Computed values

| compound | system | method | remark | free-surface segregation energy from an interstitial site in bulk Rh (negative if bound) (solute on the TaN fracture surface) [eV] |
|---|---|---|---|---|
| B at the coincidence interface of Rh(111) with Ta-terminated WC-type TaN(0001) | one solute atom per 1.00 nm², matched at 16:13 surface cells, rotated by 13.9°, TaN strained by 1.5% and 1.5% | r2SCAN | not checked against measurements; an idealized interface, with no sites tried inside the TaN; the host has moments that may be an artifact; the conductor would break within itself first | -0.09 |